According to r²SCAN+rVV10, TeSeBr [Cmcm] has a bulk resistivity times mean free path along the axis where the product is largest of 449 ×10⁻¹⁶ Ω m².

At the r²SCAN level, Mg2Ag3Zn [Cmmm] shows a bulk resistivity times mean free path along the axis where the product is largest of 14.1 ×10⁻¹⁶ Ω m².

According to r²SCAN, TaPd6Cu5 [No. 65] has a bulk resistivity times mean free path along the axis where the product is largest of 24.9 ×10⁻¹⁶ Ω m².

According to r²SCAN, CaLa5Pt6 [Immm] has a bulk resistivity times mean free path along the axis where the product is largest of 19.1 ×10⁻¹⁶ Ω m².

At the r²SCAN level, PdPt3Sb8 [R-3] shows a bulk resistivity times mean free path along the axis where the product is largest of 87.5 ×10⁻¹⁶ Ω m².

According to r²SCAN, Zr6CP2 [No. 12] has a bulk resistivity times mean free path along the axis where the product is largest of 32.7 ×10⁻¹⁶ Ω m².

At the r²SCAN level, BaAgAu2Ga [No. 119] shows a bulk resistivity times mean free path along the axis where the product is largest of 26.5 ×10⁻¹⁶ Ω m².

According to r²SCAN+rVV10, La5Si2Sb2 [Cmce] has a bulk resistivity times mean free path along the axis where the product is largest of 61.8 ×10⁻¹⁶ Ω m² and a current spin polarization of 41 %.

At the r²SCAN level, MgTiNi14 [No. 123] shows a bulk resistivity times mean free path along the axis where the product is largest of 15.8 ×10⁻¹⁶ Ω m² and a current spin polarization of 49 %.

At the r²SCAN level, MgHf4Rh5 [No. 123] shows a bulk resistivity times mean free path along the axis where the product is largest of 55.2 ×10⁻¹⁶ Ω m².

According to r²SCAN, NiIr5Ga6 [No. 10] has a bulk resistivity times mean free path along the axis where the product is largest of 22.4 ×10⁻¹⁶ Ω m².

According to r²SCAN, Sr2FeIr2 [No. 71] has a bulk resistivity times mean free path along the axis where the product is largest of 59.4 ×10⁻¹⁶ Ω m² and a current spin polarization of -9 %.

According to r²SCAN, ScSi3 [No. 63] has a bulk resistivity times mean free path along the axis where the product is largest of 27.7 ×10⁻¹⁶ Ω m².

According to r²SCAN, Ru2HfIn [No. 123] has a bulk resistivity times mean free path along the axis where the product is largest of 14.4 ×10⁻¹⁶ Ω m².

According to r²SCAN, HfMn12 [C2] has a bulk resistivity times mean free path along the axis where the product is largest of 65.3 ×10⁻¹⁶ Ω m².

According to r²SCAN, SrCuGaSi2 [I-4m2] has a bulk resistivity times mean free path along the axis where the product is largest of 35.9 ×10⁻¹⁶ Ω m².

According to r²SCAN, Mg2TiSn [P4/mmm] has a bulk resistivity times mean free path along the axis where the product is largest of 61.7 ×10⁻¹⁶ Ω m².

According to r²SCAN, Ba2NiCuN [No. 123] has a bulk resistivity times mean free path along the axis where the product is largest of 29.7 ×10⁻¹⁶ Ω m².

At the r²SCAN level, Sr2Ga2Ge3 [No. 63] shows a bulk resistivity times mean free path along the axis where the product is largest of 34.4 ×10⁻¹⁶ Ω m².

According to r²SCAN, SrPd2 [No. 194] has a bulk resistivity times mean free path along the axis where the product is largest of 60.8 ×10⁻¹⁶ Ω m².

According to r²SCAN, YZn11Al [No. 12] has a bulk resistivity times mean free path along the axis where the product is largest of 19.1 ×10⁻¹⁶ Ω m².

According to r²SCAN, RbPdH2 [No. 63] has a bulk resistivity times mean free path along the axis where the product is largest of 498 ×10⁻¹⁶ Ω m².

According to r²SCAN, Ag2Au5Ge2 [No. 2] has a bulk resistivity times mean free path along the axis where the product is largest of 33.5 ×10⁻¹⁶ Ω m².

According to r²SCAN, La8Cu2Al [No. 12] has a bulk resistivity times mean free path along the axis where the product is largest of 31.2 ×10⁻¹⁶ Ω m².

At the r²SCAN+rVV10 level, Ba19In9N9 [No. 12] shows a bulk resistivity times mean free path along the axis where the product is largest of 540 ×10⁻¹⁶ Ω m².

At the r²SCAN level, Ta6Mo5Co [No. 71] shows a bulk resistivity times mean free path along the axis where the product is largest of 15.6 ×10⁻¹⁶ Ω m².

At the r²SCAN level, Pt3Ag [No. 123] shows a bulk resistivity times mean free path along the axis where the product is largest of 24.1 ×10⁻¹⁶ Ω m².

At the r²SCAN level, ZrNiAl-type ErAgSn shows a bulk resistivity times mean free path along the axis where the product is largest of 107 ×10⁻¹⁶ Ω m².

According to r²SCAN, Ti3RhPdIn3 [No. 174] has a bulk resistivity times mean free path along the axis where the product is largest of 25.0 ×10⁻¹⁶ Ω m².

At the r²SCAN level, FeNi2Pt8 [No. 12] shows a bulk resistivity times mean free path along the axis where the product is largest of 16.4 ×10⁻¹⁶ Ω m² and a current spin polarization of 22 %.

According to r²SCAN, Zr3Rh2IrAl3 [No. 189] has a bulk resistivity times mean free path along the axis where the product is largest of 22.8 ×10⁻¹⁶ Ω m².

At the r²SCAN level, CoNi [No. 8] shows a bulk resistivity times mean free path along the axis where the product is largest of 9.44 ×10⁻¹⁶ Ω m² and a current spin polarization of 67 %.